DFT results

DFT-r2SCAN run on amorphous InGaZnO4 of low density (5.53 g/cm³), In atom (neighbours O at 2.10, 2.11 and 2.11 Å; nearest metal Zn at 2.74 Å; 2.06 Å from the defect) with the most spin in its sphere at an O vacancy holding one H (charge 0; as H on metal; the missing O was bonded to 2 In, 1 Ga and 1 Zn; nearest metals Zn at 1.6 Å, In at 2.1 Å, In at 2.7 Å, Ga at 3.2 Å and Zn at 3.5 Å) (remark: a learned potential made the glass; this form is never the stable one in HSE06) finished: s contribution to the local spin moment in the PAW sphere = 0.156 electrons, p-electron spin moment of the atom within its PAW sphere = 0.100 electrons, d-projected spin population within the atomic PAW sphere = -0.007 electrons
B3LYP-D4/C-PCM with no outer waters run on [Mg(NH3)(OH)(H2O)4]⁺ dissolved in water, octahedral coordination, spin singlet finished: length of the Mg–ammine bond = 2.185 angstrom, Mg–O(hydroxo) bond length = 1.969 angstrom, distance from Mg to the nearest coordinated water oxygen = 2.141 angstrom, Mg–H2O bond length (max) = 2.151 angstrom
r²SCAN+rVV10 run on one Al atom on free-standing pristine monolayer GaS, where it lands (remark: this method missed its lab check) finished: out-of-plane distance from the center plane of the sheet = 4.19 angstrom
transition-state theory on optB88-vdW//r²SCAN+rVV10 run on β-Si3N4(0001) with 6.0 OH and 6.0 NH per nm², carrying the product of O-H* + MoO2(acac)2 → O-MoO2(acac)* + Hacac, reaction MoO2(acac)* + H2 → MoHO2* + Hacac, in-plane cell area 1.50 nm², pressure of the gas 10 Pa (remark: not checked against measurements; the slab has a lower form) finished: activation energy of the reaction from the adsorbed state, from the local Arrhenius slope at 250 °C = 1.26 eV, log10 of the surface reaction rate constant relative to the adsorbed state, k in s⁻¹, T = 250 °C = -2.5, log10 of the back-reaction rate constant in s⁻¹ at 250 °C = 11.0, −kB d ln k_des/d(1/T) of the gaseous product at 250 °C = 0.85 eV, log10 of the rate coefficient for desorption of the gaseous product in s⁻¹ at 250 °C = 10.0, decadic logarithm of the reaction probability per incident molecule at 250 °C = -16.0
LDA on r²SCAN+rVV10 geometries run on freestanding (001)-oriented Hf0.5Zr0.5O2 thin film 6 cation layers thick, cut from the ferroelectric orthorhombic Pca2_1 phase, polar axis c, Hf and Zr in alternate planes, 1×2 cell, with 2 × (OH⁻ added on the positive face and H⁺ added on the negative face), doped with 1 Ge for Hf per 53 Å² cell, dopants in the outermost cation layer at the polarization's negative face (remark: the same calculation in r2SCAN+rVV10 missed its lab check; includes a lasting rearrangement of the host) finished: segregation energy from the film's middle (negative if favorable) = -1.188 eV per Ge
TASK on r²SCAN geometries run on heavily doped GaAs (F-43m) with 3.7% substitution of As by Si ([Si] = 8.1×10²⁰ cm⁻³), neutral dopants arranged periodically, fixed undoped r2SCAN cell, without spin-orbit interaction (remark: not checked against measurements) finished: EV − EF = 0.261 eV, E_CBM − EF = 1.755 eV
DFT-r2SCAN run on RhSi (P2_13), free-standing 1.08 nm thick (111) film, 16-atomic-layer slab, asymmetrically terminated, top ending in Rh and truncated 0.81 Å above the next Si layer finished: Fermi-level DOS per atom = 0.512 states/(eV atom)
ωB97M-V//ωB97X-D3(BJ) run on gaseous GaI2⁻, anion of: gallium diiodide finished: multiplicity of the electronic ground state = 1
transition-state theory on HSE06-D3(BJ)//r²SCAN+rVV10 run on α-cristobalite SiO2(101) with 4.9 ≡Si-OH per nm² (one OH per surface Si bearing it), etch step (*NH)3SiF + CH3F(g) → (*NH)2SiF2 + *NH(CH3) (CH3F breaking the Si-N back bond; NH in place of three of the site's O neighbours), cell area 1.63 nm² (remark: r2SCAN+rVV10 missed its lab check on barriers) finished: log10 of the reaction rate per free site (s⁻¹) from the gas at 1 Torr and 25 °C = -42.3, log10 of the reaction rate per free site (s⁻¹) from the gas at 1 Torr and 250 °C = -23.6, log10 of the reaction rate per free site (s⁻¹) from the gas at 1 Torr and 600 °C = -13.3, log10 of the first-order rate constant in s⁻¹ for reaction of the adsorbed reactant at 25 °C = -37.6, log10 of the first-order rate constant in s⁻¹ for reaction of the adsorbed reactant at 250 °C = -16.8, log10 of the first-order rate constant in s⁻¹ for reaction of the adsorbed reactant at 600 °C = -5.7
r²SCAN+rVV10 run on amorphous HfO2 (6.7 F nm⁻²), ligand transfer F* + SiBr4 → Br* + SiFBr3, which hands Br to a top Hf atom (originally bonded to 5 F and 1 O), cell area 1.19 nm² (remark: one patch of a glass that a learned potential made; the surface is metastable, as it has a lower form) finished: length of the Br–Hf bond formed in the reaction, in the product geometry = 2.51 angstrom
HSE06 on r²SCAN+rVV10 geometries run on Pca2₁ HfO2 with 25% Zr on the cation sites, no applied stress, one quasirandom Hf24Zr8O64 supercell, single-domain homogeneous reversal by way of the T phase (P4_2/nmc) finished: computed VBM–CBM gap (at the transition state) = 6.2 eV
r²SCAN-D4//ωB97X-D3(BJ) run on gaseous BH3(AsH3), name: (arsine)trihydridoboron (remark: not checked against measurements) finished: vertical ionization energy = 10.96 eV, adiabatic ionization energy = 9.34 eV, adiabatic electron affinity EA_ad (anion fragments into a weakly bound complex) = 0.58 eV, negative-ion vertical detachment energy (ion made up of loosely held fragments) = 2.66 eV
harmonic transition-state theory on r²SCAN+rVV10//rev-vdW-DF2 run on Al(CH3)3* → Al(CH3)2* + CH3* on the Al/Ni-terminated NiAl(110) surface with 12.8 preadsorbed Al atoms/nm², A = 0.94 nm² (remark: the same calculation in rev-vdW-DF2 missed its lab check on clean surfaces' barriers; an adsorbed state may be short-lived; the surface itself rearranges; no saddle, as the path falls straight to the products; may be too fast, as any rise to the separated fragments isn't counted; a reactant or product has no intact minimum) finished: log10 of the reverse rate constant in s⁻¹ at 300 °C, per site at unit coverages = 11.0
DFT-PBEsol run on antipolar orthorhombic (Pbca) HfO2 with Gd on 6.25% of the cation sites, Ti on 3.12% of the cation sites and compensating vacancies on 1.56% of the O sites, stress-free, one quasi-random Hf29Gd2TiO63 cell (remark: not checked against measurements) finished: shortest edge length of the pseudo-cubic unit cell = 5.024 angstrom, bpc (apc ≤ bpc ≤ cpc) = 5.054 angstrom, maximum pseudocubic lattice parameter = 5.231 angstrom
r²SCAN+rVV10 run on Si(110) surface with each topmost Si atom bonded to one F atom, etch step (*Si)(*SiF)2SiF + H(g) → (*SiF)2SiHF + *Si• (H• breaking the Si-Si back bond), in-plane cell area of 1.25 nm² finished: ΔE_ZPE for forming the product from the separated reactants = 0.19 eV
DFT (LDA) run on Al-substituted polar orthorhombic ZrO2 with Al on 6.25% of cation sites and 1.56% of the O sites vacant to compensate it, fully relaxed Zr30Al2O63 supercell, one special quasi-random structure (remark: not checked against measurements) finished: arithmetic mean of the Voigt and Reuss bulk moduli = 203 GPa, arithmetic mean of the Voigt and Reuss shear moduli = 81 GPa
CCSD(T) with measured sublimation enthalpies run on reaction Mo(CH2CHCHCH2)3(g) + 3/2 (CH3)2NNH2(g) → Mo(s) + 3/2 CH3NCH2(g) + 21/4 C2H4(g) + 3/2 HCN(g) finished: enthalpy of reaction at 298 K = 1.10 eV
HSE06 on r²SCAN+rVV10 geometries run on polar orthorhombic (Pca21) Hf0.5Zr0.5O2 with La on 6.25% of the cation sites, Ti on 3.12% of the cation sites and compensating vacancies on 1.56% of the O sites, stress-free, one quasi-random Zr15Hf14La2TiO63 cell, uniform polarization reversal through the tetragonal structure (remark: not checked against measurements) finished: switching barrier Eb = 27.3 meV per formula unit
DFT-PBEsol run on tellurium-doped tetragonal-phase Hf0.5Zr0.5O2 (P42/nmc), doping level 3.12% of cation sites, fully relaxed Zr16Hf15TeO64 supercell, one special quasi-random structure (remark: the same calculation in r2SCAN+rVV10 missed its lab check) finished: ΔE vs. Pca2_1 = 56.5 meV per formula unit
DFT-HSE06 run on regular O site near the interface between amorphous In3GaZn2O8 and amorphous Al2O3 on top of it, 0.4 Å into the amorphous Al2O3 from interface 2, total charge +1, reaction: O-H → H on another O, sought towards the channel's middle (remark: one path at one site in one model; not checked against measurements) finished: forward reaction barrier = 0.59 eV, barrier height for the reverse reaction = 1.11 eV, reaction energy = -0.52 eV
DFT-r2SCAN run on 4H-SiC, complex formed by Ga substituting for Si and F substituting for C, 4H, q = 0, Cs symmetry finished: F–Si bond length at the defect = 1.650 angstrom, net spin magnetic moment = 0 μ_B
ωB97M-V//ωB97X-D3(BJ) run on gaseous PtOCl2, name: dichlorooxoplatinum (remark: not checked against measurements; a ground state's spin is unsure; spin-contaminated; lacks the spin-orbit correction) finished: vertical ionization energy = 10.65 eV
rev-vdW-DF2 run on reaction Ir(acac)(CO)2* → Ir(CH3C(O)CHC(CH2)O)(CO)2* + H* on Si-terminated IrSi(011) (axes b < a < c), acac: acetylacetonate (remark: this method missed its lab check) finished: Ea from the adsorbed reactant = 0.45 eV, transition-state energy relative to the gas-phase reactant = -2.32 eV
DFT-HSE06 run on Pca2₁ Hf0.5Zr0.5O2 with Al on 6.25% and W on 3.12% of the cation sites, stress-free, one Zr15Hf14Al2WO64 SQS, monodomain, 1 = long axis, 3 = polarization direction with fluorite as the nonpolar reference (remark: not checked against measurements; uncertain, as one strain is very soft) finished: piezoelectric strain coefficient d33 = -3.5 pm/V, piezoelectric strain coefficient d31 = -12.7 pm/V, piezoelectric strain coefficient d32 = -0.7 pm/V, piezoelectric strain coefficient d15 = -13.9 pm/V, piezoelectric strain coefficient d24 = 7.5 pm/V